DFT results

| compound | space group | system | functional | remark | result | measured |
|---|---|---|---|---|---|---|
| 15R-carborundum | - | +1.6% (11-20) biaxial strain, out-of-plane dimension fixed | GGA-PBEsol | - | calculated Eg (direct) 3.068 eV | unstrained SiC (cubic, F-43m): smallest direct gap = 6.0 eV (300 K) |
| CaGe4O9 | C2, #5 | biaxially strained by +1% in the (010) plane | r²SCAN | - | lowest zone-center optical phonon frequency (negative if imaginary) 99.13 cm⁻¹; mean high-frequency relative permittivity 3.282; long-wavelength index of refraction (isotropic average) 1.812 | - |
| SSe3SnZr | P3m1, #156 | P = 1.5 GPa | rVV10 | - | average volume per atom 25 Å^3/atom | - |
| ordered ZnSn0.5Si0.5SbP | P1, #1 | - | LDA | - | formation energy per atom -0.1 eV/atom | - |
| V2Pd | P4/nmm | at 2 GPa | HSE06 | doubtful: the k-mesh, or the interpolation on it, may be too coarse | lowest zone-center optical phonon frequency (negative if imaginary) 76.39 cm⁻¹ | - |
| NiOSc2 | R3m, #160 | - | HSE06 | - | average volume per atom 14 Å^3/atom | - |
| ordered Mg1.5Hg0.5MnSe3 | P3m1, #156 | - | GGA-PBEsol | not the ground state | net magnetic moment μ 0.8 μB/atom | - |
| BTi2 | R3m, #160 | - | rev-vdW-DF2 | - | N(E) within ~0.2 eV of EF 0.754 states/eV per atom | - |